{"formula": "RuSi", "sg": "No. 221", "case": "unsupported nanowire of diameter 0.87 nm with its axis along [111], made, wire stoichiometry Ru12Si12, 24 atoms in the 1D unit cell", "xc": "PBEsol + non-self-consistent spin-orbit coupling on rescaled r2SCAN geometries", "density of states at the Fermi level [states/(eV atom)]": 0.743}
{"formula": "4H-SiC", "case": "silicon-on-carbon antisite neighboring the fluorine interstitial, 4H polytype, charge 0, spin 1/2, on the hexagonal site of C, about Cs symmetry, nucleus: F with 4 Si at 1.90 to 2.07 Å, part of the defect, 1.9 Å from the atom with the most spin", "xc": "HSE06", "remark": "this charge is never the stable one", "net spin on the atom (in its Voronoi cell) [electrons]": 0.073, "net s spin on the atom (in its PAW sphere) [electrons]": 0.004, "net p spin on the atom (in its PAW sphere) [electrons]": 0.063}
{"formula": "Nb2N", "sg": "No. 162", "case": "germanium replacing niobium", "xc": "PBEsol on r2SCAN geometries", "remark": "not checked against measurements", "solution energy (against bulk Ge and bulk Nb) [eV]": 2.86}
{"formula": "near-interface Si_C centre for SiO2 on the polar faces of 4H-SiC, interface model 3", "case": "6.4 Å into the 4H-SiC from interface 1, the Si face, (0001), of 4H-SiC against SiO2, at a site bonded to 4 Si, Fermi level at the VBM of 4H-SiC, against Si and graphite", "xc": "r2SCAN", "remark": "one site in one model; not checked against measurements", "formation energy (charge +2) [eV]": 4.35, "formation energy (charge +1) [eV]": 4.09, "formation energy (charge 0) [eV]": 4.21}
{"formula": "V3Si", "sg": "No. 223", "case": "V lattice sites left vacant at random, defect site fraction 6.2/100 overall, 8% on V sites, FM initial guess, static ions, mean over x, y and z, σ = σ_↑ + σ_↓", "xc": "PBEsol + Kubo-Greenwood", "remark": "spin mixing could raise it", "residual resistivity [μΩ cm]": 106, "residual resistivity per defect concentration [μΩ cm per % of sites]": 17}
{"formula": "monoclinic HfO2", "case": "barium replacing hafnium neighboring an oxygen monovacancy, charge +1, spin 1/2, on the O site with 3 Hf at a mean 2.08 Å, about C1 symmetry, nucleus: Hf with 7 O at 2.05 to 2.26 Å, 2.25 Å from the atom with the most spin", "xc": "HSE06", "remark": "this charge is never the stable one; the isotropic part lacks core polarization", "isotropic ¹⁷⁷Hf hyperfine coupling a [MHz]": -11.5, "axial ¹⁷⁷Hf hyperfine coupling b (A∥ = a + 2b) [MHz]": 0.33}
{"formula": "amorphous indium gallium zinc oxide with an atomic ratio of In:Ga:Zn = 1:3:2", "case": "96 O atoms, defect-free, melt-quenched sample 8", "xc": "r2SCAN", "remark": "not checked against measurements; a learned potential made the glass", "standard deviation over atoms of the initial-state O 1s shift [eV]": 0.35, "lowest initial-state O 1s binding-energy shift (relative to their mean) [eV]": -0.99, "highest initial-state O 1s binding-energy shift (relative to their mean) [eV]": 1.01}
{"formula": "alpha-Al2O3", "sg": "No. 167", "case": "platinum replacing aluminum, charge 0, spin 1/2, about C1 symmetry, nucleus: O with 3 Al at 1.84 to 1.99 Å and 1 Pt at 2.00 Å, 2.0 Å from the atom with the most spin, mean of 2 alike", "xc": "HSE06", "net p spin on the atom (in its PAW sphere) [electrons]": 0.009}